Cu(iPr-amd) adsorbed on Al/Cu-terminated θ-CuAl2(101), iPr-amd: N,N'-diisopropylacetamidinate / rev-vdW-DF2 / ΔE_ZPE,ads 0.08 eV / net QTAIM charge on the adsorbate -1.42 e / work function change upon adsorption at one adsorbate per 1.88 nm² -0.77 eV / largest harmonic frequency of the adsorbed species 3072 1/cm